Simulation summary

With PET-OMat-S (machine-learned potential), we obtain for Ti2GeSi (Amm2) a bulk modulus of 99 GPa.

With PET-OMAD-S (machine-learned potential), we obtain for TaVCSi (#164) a bulk modulus of 207 GPa.

Calculations on Zr2MoWGe4Si4 (#21) with PET-OMat-S (machine-learned potential) yield a bulk modulus of 144 GPa.

Calculations on CaPt3Cu2 (#191) with PET-OMat-S (machine-learned potential) yield a bulk modulus of 134 GPa.

Calculations on KAlS2 (#119) with GGA-PBEsol yield a bulk modulus of 44 GPa.

With GGA-PBEsol, we obtain for NbMo3 (P4/mmm) a bulk modulus of 257 GPa.

With r²SCAN, we obtain for HfZr4 (#71) a bulk modulus of 97 GPa.

Calculations on CoRh7 (#225) with HISS (remark: not the ground state) yield a bulk modulus of 265 GPa.

Calculations on Y2NiCu (#38) with MACE-MPA-0 (machine-learned potential) yield a bulk modulus of 68 GPa.

Calculations on NbRu3Si2 (P4/mmm) with PET-OMat-S (machine-learned potential) yield a bulk modulus of 235 GPa.

With HSE, we obtain for Sr3Ag2Mg2P4 (#164) a bulk modulus of 59 GPa.

With PET-MAD-S 1.6+D3(BJ) (machine-learned potential), we obtain for MgCdZn2O4 (#121) a bulk modulus of 132 GPa.

Calculations on In2SSe2 (#44) with PET-OMAD-S (machine-learned potential) yield a bulk modulus of 23 GPa.

Calculations on Hg2Cd4S3Se3 (#156) with SOGGA yield a bulk modulus of 57 GPa.

With GGA-PBEsol, we obtain for LaPd2Au4 (#139) a bulk modulus of 144 GPa.

With GGA-PBEsol, we obtain for CuHg2GaTeS3 (#8) a bulk modulus of 63 GPa.